First-principles data

Crystal	Case	Functional	Remark	Result
transition-state structure for O diffusing into NiSi(111) (Ni/Si termination)	axes b < a < c, the most weakly bound atom of an adsorbed layer of 5.2 O atoms/nm² (4 per cell), with the others left on the surface, between its most stable site up to 2.15 Å deep and that 2.15 to 4.3 Å deep	rev-vdW-DF2	the layer reconstructs the surface, and other reconstructions may be lower	lower of the two O vibrational frequencies perpendicular to the path (host atoms fixed) 240 cm⁻¹; higher of the two O vibrational frequencies perpendicular to the path (host atoms fixed) 620 cm⁻¹
reduced-density amorphous InGaZnO$_4$ (ρ = 4.75 g cm⁻³)	24 Zn atoms, sample 5, generated by quenching, no defect introduced	HSE06 on r²SCAN geometries	such values missed their lab check; a learned potential made the glass	overall mean magnitude of the ⁶⁷Zn NMR quadrupolar coupling C_Q 24.8 MHz; average magnitude of C_Q(⁶⁷Zn) for the 23 Zn atoms bonded to 4 O 23.7 MHz
amorphous phase of In-Ga-Zn-O with 1:1:2 cation stoichiometry	Zn atom (bonded to 5 O at 2.01 to 2.18 Å), sample 3, generated by quenching, no defect introduced	HSE06 on r²SCAN geometries	such values missed their lab check; a learned potential made the glass	electric quadrupole interaction constant C_Q(⁶⁷Zn) 15.4 MHz
slab of Si(111) whose top-layer atoms are each capped with one H	etch step (*Si)2Si(OH)2 + H2O(g) → (*Si)Si(OH)3 + *SiH (H2O breaking the Si-Si back bond; once the site has reacted with 1 H2O), 1.15 nm² supercell	HSE06-D3(BJ)//r²SCAN+rVV10	not checked against measurements	ΔE$_{ads}$ prior to reaction (< 0 when bound) -0.45 eV; E(product) − E(separated reactants) -0.57 eV; ΔE$_{rxn}$ (separated reactants → product, best site found) -0.63 eV
Mo(110) precovered with 0.5 ML O in threefold hollow sites (2×1), with 10.7 Cl/nm² then adsorbed	reaction 1/2 Cl2(g) → Cl(surface), surface unit cell of 1.12 nm²	r²SCAN+rVV10	this method missed its lab check; a rebuilt layer, which a real surface needn't reach	integral reaction energy at this coverage, averaged from zero coverage -1.75 eV; mean differential reaction energy over the coverage step from 7.2 per nm² to this coverage -0.91 eV
freestanding ZrO$_2$ membrane with (110) faces and 7 cation layers, derived from the polar oIII polymorph (Pca2_1)	polar axis along c, clean surfaces	r²SCAN+rVV10	not checked against measurements; the k-mesh can miss a band edge	ionization energy of the surface with the higher vacuum level 5.54 eV; ionisation energy I measured to the lower of the slab's two vacuum levels 5.39 eV; E$_{vac}$ − E$_{CBM}$ at the surface with the higher vacuum level 1.98 eV; electron affinity (EA) on the lower-vacuum-level side 1.84 eV; calculated band gap (counting any surface states) 3.5 eV
the gas-phase dissociative ionization e⁻ + RhCp(CO)(PF3) → RhCp(PF3)⁺ + CO + 2 e⁻	-	r²SCAN-D4//ωB97X-D3(BJ)	not checked against measurements	reaction threshold energy from thermochemistry at 0 K 9.45 eV
polar orthorhombic (space group No. 29) Hf$_{0.5}$Zr$_{0.5}$O$_2$ co-substituted with Al (6.25% of cation sites) and Ga (6.25% of cation sites) plus compensating O-site vacancies (3.12% of O sites)	stress-free, one Hf$_{14}$Zr$_{14}$Al$_2$Ga$_2$O$_{62}$ SQS, homogeneous ferroelectric reversal along the tetragonal-mediated path	HSE06 on r²SCAN+rVV10 geometries	not checked against measurements; the polar phase is strongly distorted; the tetragonal structure is distorted; the reversed state isn't stable	barrier to reach the tetragonal phase 13.6 meV per formula unit
gas-phase reaction cyclo[CH(CH2CH3)CH2CH2CH2CH2CH2] → cyclo[C(CH2CH3)CH2CH2CH2CH2CH] + H2	-	r²SCAN+rVV10//PBE0-D3(BJ)	not checked against measurements	ΔH_298K of reaction 114.2 kJ mol⁻¹
one N atom replacing one O atom in amorphous In-Ga oxide (In:Ga atomic ratio 1:2)	mean of 4 sites, coordination of the replaced O: 2 In + 1 Ga	HSE	a learned potential made the glass; not checked against measurements, and a related check on crystals missed	(+/−) CTL above the VBM 1.82 eV
fcc Pb	single-crystalline, (001) top surface, in-plane current with I ⟂ [110], specularity parameter p = 0 at all surfaces	r²SCAN + a Boltzmann size-effect model	the phonons aren't converged; the lattice has imaginary phonons at 295 K in one or more functionals	thin-film resistivity at 295 K and 5 nm thickness 29.1 uOhm cm; thin-film resistivity at 295 K and 10 nm thickness 23.3 uOhm cm; thin-film resistivity at 295 K and 20 nm thickness 20.4 uOhm cm
m-HfO$_2$	Mn atom occupying a Hf lattice site (Mn$_\text{Hf}$), charge -1, spin 2, about C1 symmetry, nucleus: O with 2 Hf at 1.99 to 2.06 Å and 1 Mn at 2.15 Å, 2.15 Å from the atom with the most spin	PBEsol on HSE06 geometries	-	¹⁷O isotropic hyperfine coupling constant -13.9 MHz; b(¹⁷O) in A∥ = a + 2b -2.01 MHz; ¹⁷O C$_Q$ -1.21 MHz; atomic spin population (Voronoi partitioning) 0.081 electrons